Calculations on an O atom (bonded to 1 In, 1 Ga and 1 Zn; to 2 In and 1 Ga without the defect; 3.21 Å from the defect) at interstitial H (charge -1; as a hydroxyl; nearest metals Zn at 2.4 Å, Zn at 2.5 Å, Zn at 2.6 Å, In at 3.1 Å and Ga at 3.3 Å) in InGaZnO4 (amorphous, low density, 5.24 g/cm³) with DFT-r2SCAN (remark: such values missed their lab check; a learned potential made the glass; metals trap two of the electrons, and in HSE06 such forms are almost never as stable as charge +1; includes a lasting rearrangement of the glass) yield a C_Q (e²qQ/h) of ¹⁷O of 5.09 MHz and an EFG asymmetry parameter η of 0.39.

With LAK on r2SCAN geometries, we obtain for an O atom (bonded to 1 In, 1 Ga and 1 Zn; 3.66 Å from the defect) at an O vacancy (charge +2; the missing O was bonded to 2 In and 2 Zn; nearest metals In at 2.4 Å, Zn at 2.7 Å, In at 2.8 Å, Zn at 3.2 Å and In at 3.6 Å) in amorphous oxide with a metal composition of In:Ga:Zn = 2:1:2 (remark: such values missed their lab check; a learned potential made the glass; includes a lasting rearrangement of the glass) a C_Q (e²qQ/h) of ¹⁷O of 3.52 MHz.

Calculations on an O atom (bonded to 2 In and 1 Zn; to 2 In and 2 Zn without the defect; 3.06 Å from the defect) at interstitial H (charge -1; as a hydroxyl; nearest metals In at 2.5 Å, Zn at 2.6 Å, Ga at 2.6 Å, In at 2.6 Å and In at 3.0 Å) in amorphous oxide with a metal composition of In:Ga:Zn = 2:1:1 with DFT-r2SCAN (remark: such values missed their lab check; a learned potential made the glass; it may ionize in a larger cell; metals trap two of the electrons, and in HSE06 such forms are almost never as stable as charge +1; includes a lasting rearrangement of the glass) yield a C_Q (e²qQ/h) of ¹⁷O of 4.28 MHz and an EFG asymmetry parameter η of 0.44.

Calculations on an O atom (bonded to 3 Ga at 1.88 to 1.97 Å) in am-Ga2O3 (non-defective cell, melt-quench realization 1) with DFT-r2SCAN (remark: such values missed their lab check; a learned potential made the glass) yield a C_Q (e²qQ/h) of ¹⁷O of 3.58 MHz and an EFG asymmetry parameter η of 0.56.

With r2SCAN with semicore states, we obtain for an O atom (bonded to 4 In at 2.14 to 2.34 Å) in amorphous oxide with a metal composition of In:Ga:Zn = 10:1:1 (non-defective cell, melt-quench realization 3) (remark: such values missed their lab check; a learned potential made the glass) a C_Q (e²qQ/h) of ¹⁷O of 1.80 MHz.

With HSE06 on r2SCAN geometries, we obtain for an O atom (bonded to 4 Zn at 1.92 to 2.02 Å) in amorphous In-Zn oxide (In:Zn = 1:3) (defect-free, quenched sample 1) (remark: such values missed their lab check; a learned potential made the glass) a C_Q (e²qQ/h) of ¹⁷O of 2.21 MHz.

Calculations on an O atom (bonded to 2 Ga and 1 Zn; 2.94 Å from the defect) at an O vacancy holding one H (charge +1; as H on metal; the missing O was bonded to 2 Ga and 1 Zn; nearest metals Ga at 1.8 Å, Zn at 2.0 Å, Ga at 2.5 Å, Zn at 3.1 Å and Ga at 3.3 Å) in a-GaZnO (Ga:Zn = 2:1) with LAK on r2SCAN geometries (remark: such values missed their lab check; a learned potential made the glass) yield a C_Q (e²qQ/h) of ¹⁷O of 5.60 MHz.

Calculations on an O atom (bonded to 1 In, 1 Ga and 1 Zn; 1.93 Å from the defect) at interstitial H (charge -1; as a hydroxyl; nearest metals Zn at 2.3 Å, In at 2.5 Å, Ga at 2.6 Å, In at 2.8 Å and In at 3.4 Å) in amorphous oxide with a metal composition of In:Ga:Zn = 3:2:1 with HSE06 on r2SCAN geometries (remark: such values missed their lab check; a learned potential made the glass; it may ionize in a larger cell; metals trap two of the electrons, and in HSE06 such forms are almost never as stable as charge +1) yield a C_Q (e²qQ/h) of ¹⁷O of 4.77 MHz.

With LAK on r2SCAN geometries, we obtain for an O atom (bonded to 1 In and 2 Ga; to 2 In and 2 Ga without the defect; 3.88 Å from the defect) at interstitial H (charge -1; as a hydroxyl; nearest metals In at 2.4 Å, In at 2.5 Å, Ga at 2.8 Å, In at 2.9 Å and In at 3.0 Å) in amorphous In-Ga oxide (In:Ga = 1:1) (remark: such values missed their lab check; a learned potential made the glass; it may ionize in a larger cell; metals trap two of the electrons, and in HSE06 such forms are almost never as stable as charge +1; includes a lasting rearrangement of the glass) a C_Q (e²qQ/h) of ¹⁷O of 4.05 MHz.

Calculations on an O atom (bonded to 2 In and 1 Ga; 2.88 Å from the defect) at an O vacancy (charge +2; the missing O was bonded to 2 In and 2 Ga; nearest metals In at 2.1 Å, Ga at 2.4 Å, Ga at 2.5 Å, In at 2.5 Å and Ga at 3.6 Å) in a-InGaO (In:Ga = 1:2) with LAK on r2SCAN geometries (remark: such values missed their lab check; a learned potential made the glass) yield a C_Q (e²qQ/h) of ¹⁷O of 4.89 MHz.

Calculations on an O atom (bonded to 2 In, 1 Ga and 1 Zn at 1.95 to 2.15 Å) in amorphous In-Ga-Zn oxide (In:Ga:Zn = 4:1:1) (defect-free, quenched sample 4) with r2SCAN with semicore states (remark: such values missed their lab check; a learned potential made the glass) yield a C_Q (e²qQ/h) of ¹⁷O of 2.21 MHz.

Calculations on an O atom (bonded to 3 In and 1 Ga at 1.84 to 2.55 Å) in a-InGaO (In:Ga = 1:5) (non-defective cell, melt-quench realization 2) with r2SCAN with semicore states (remark: such values missed their lab check; a learned potential made the glass) yield a C_Q (e²qQ/h) of ¹⁷O of 2.51 MHz.

With LAK on r2SCAN geometries, we obtain for an O atom (bonded to 3 Ga; 2.68 Å from the defect) at an O vacancy holding two H (charge 0; as two H on metals; the missing O was bonded to 3 Ga; nearest metals Ga at 1.8 Å, Ga at 2.0 Å, Ga at 2.4 Å, Ga at 2.8 Å and Zn at 3.2 Å) in amorphous oxide with a metal composition of In:Ga:Zn = 1:4:1 (remark: such values missed their lab check; a learned potential made the glass) a C_Q (e²qQ/h) of ¹⁷O of 4.79 MHz.

Calculations on an O atom (bonded to 2 In and 2 Zn at 1.94 to 2.18 Å) in amorphous In-Ga-Zn oxide (In:Ga:Zn = 3:1:2) (defect-free, quenched sample 1) with r2SCAN with semicore states (remark: such values missed their lab check; a learned potential made the glass) yield a C_Q (e²qQ/h) of ¹⁷O of 2.12 MHz.

With HSE06 on r2SCAN geometries, we obtain for an O atom (bonded to 1 Ga and 2 Zn; 3.91 Å from the defect) at interstitial H (charge -1; as a hydroxyl; nearest metals Zn at 2.3 Å, Zn at 2.4 Å, Ga at 2.5 Å, Zn at 2.5 Å and Zn at 2.6 Å) in a-GaZnO (Ga:Zn = 1:5) (remark: such values missed their lab check; a learned potential made the glass; it may ionize in a larger cell; metals trap two of the electrons, and in HSE06 such forms are almost never as stable as charge +1; includes a lasting rearrangement of the glass) a C_Q (e²qQ/h) of ¹⁷O of 5.24 MHz.

With DFT-r2SCAN, we obtain for an O atom (bonded to 2 In and 1 Zn; 3.66 Å from the defect) at interstitial H (charge -1; as H on metal; nearest metals Zn at 1.6 Å, In at 2.2 Å, Ga at 2.2 Å, Ga at 3.3 Å and Zn at 3.6 Å) in amorphous In-Ga-Zn oxide (In:Ga:Zn = 1:2:1) (remark: such values missed their lab check; a learned potential made the glass; usually not the lowest form at this charge; includes a lasting rearrangement of the glass) a C_Q (e²qQ/h) of ¹⁷O of 5.56 MHz and an EFG asymmetry parameter η of 0.39.

Calculations on an O atom (bonded to 2 In, 1 Ga and 1 Zn; 2.87 Å from the defect) at interstitial H (charge -1; as a hydroxyl; nearest metals Ga at 2.2 Å, Zn at 2.2 Å, Ga at 2.5 Å, Zn at 2.6 Å and In at 3.1 Å) in amorphous oxide with a metal composition of In:Ga:Zn = 4:2:3 with LAK on r2SCAN geometries (remark: such values missed their lab check; a learned potential made the glass; metals trap two of the electrons, and in HSE06 such forms are almost never as stable as charge +1; includes a lasting rearrangement of the glass) yield a C_Q (e²qQ/h) of ¹⁷O of 1.97 MHz.

With DFT-r2SCAN, we obtain for an O atom (bonded to 1 In and 2 Ga; 3.57 Å from the defect) at interstitial H (charge -1; as a hydroxyl; nearest metals Ga at 2.4 Å, Zn at 2.4 Å, Ga at 2.6 Å, In at 2.8 Å and Zn at 2.9 Å) in amorphous In-Ga-Zn oxide (In:Ga:Zn = 2:2:1) (remark: such values missed their lab check; a learned potential made the glass; it may ionize in a larger cell; metals trap two of the electrons, and in HSE06 such forms are almost never as stable as charge +1) a C_Q (e²qQ/h) of ¹⁷O of 5.14 MHz and an EFG asymmetry parameter η of 0.39.

With HSE06 on r2SCAN geometries, we obtain for an O atom (bonded to 2 In and 2 Zn; 2.50 Å from the defect) at interstitial H (charge -1; as H on metal; nearest metals Zn at 1.8 Å, In at 1.9 Å, Zn at 2.9 Å, Ga at 3.0 Å and Zn at 3.2 Å) in amorphous oxide with a metal composition of In:Ga:Zn = 1:1:2 (remark: such values missed their lab check; a learned potential made the glass; usually not the lowest form at this charge) a C_Q (e²qQ/h) of ¹⁷O of 3.09 MHz.

Calculations on an O atom (bonded to 2 Ga and 1 Zn at 1.86 to 1.99 Å) in amorphous Ga-Zn oxide (Ga:Zn = 1:1) (defect-free, quenched sample 2) with r2SCAN with semicore states (remark: such values missed their lab check; a learned potential made the glass) yield a C_Q (e²qQ/h) of ¹⁷O of 4.89 MHz.

Calculations on an O atom (bonded to 4 In; to 3 In and 1 Zn without the defect; 3.92 Å from the defect) at an O vacancy holding two H (charge +2; as one H on metal and a hydroxyl; the missing O was bonded to 3 In and 1 Zn; nearest metals In at 2.1 Å, In at 2.1 Å, In at 2.6 Å, Zn at 2.7 Å and In at 3.6 Å) in amorphous oxide with a metal composition of In:Ga:Zn = 5:1:3 with DFT-r2SCAN (remark: such values missed their lab check; a learned potential made the glass; includes a lasting rearrangement of the glass) yield a C_Q (e²qQ/h) of ¹⁷O of 2.62 MHz and an EFG asymmetry parameter η of 0.38.

Calculations on an O atom (bonded to 2 Ga and 1 Zn; 3.16 Å from the defect) at interstitial H (charge -1; as H on metal; nearest metals Ga at 1.6 Å, Zn at 2.6 Å, Zn at 2.9 Å, Zn at 3.0 Å and Zn at 3.0 Å) in amorphous oxide with a metal composition of In:Ga:Zn = 1:1:4 with HSE06 on r2SCAN geometries (remark: such values missed their lab check; a learned potential made the glass; usually not the lowest form at this charge) yield a C_Q (e²qQ/h) of ¹⁷O of 5.87 MHz.

With HSE06 on r2SCAN geometries, we obtain for an O atom (bonded to 3 Ga; 3.09 Å from the defect) at interstitial H (charge -1; as H on metal; nearest metals Ga at 1.8 Å, In at 2.0 Å, Ga at 2.8 Å, Ga at 3.0 Å and Ga at 3.2 Å) in amorphous oxide with a metal composition of In:Ga:Zn = 2:3:1 (remark: such values missed their lab check; a learned potential made the glass; usually not the lowest form at this charge) a C_Q (e²qQ/h) of ¹⁷O of 5.60 MHz.

With LAK on r2SCAN geometries, we obtain for an O atom (bonded to 2 In and 1 Zn; 2.43 Å from the defect) at an O vacancy holding one H (charge -1; as H on metal; the missing O was bonded to 2 In, 1 Ga and 1 Zn; nearest metals In at 2.0 Å, Zn at 2.0 Å, Ga at 2.5 Å, In at 2.6 Å and Zn at 3.1 Å) in amorphous oxide with a metal composition of In:Ga:Zn = 1:3:6 (remark: such values missed their lab check; a learned potential made the glass; the structure isn't a minimum in HSE06; metals trap two of the electrons, and in HSE06 such forms are almost never as stable as charge +1; includes a lasting rearrangement of the glass) a C_Q (e²qQ/h) of ¹⁷O of 3.10 MHz.